Task: estimate the r2SCAN+rVV10 result for the band of the bend of OH bonded to Ru and Si (one mode per cell) at the reacting site after the step O-Ru(C5H5)* + H2O → O-Ru(OH)* + CpH (earlier: RuCp2 binds at O-H and loses Cp as CpH) on α-cristobalite SiO2(101) with a single-silanol density of 4.9 nm⁻² (lateral cell size 1.6 nm²) (remark: the product may have lower forms).
Answer: contribution of the assigned motion to the band 46 %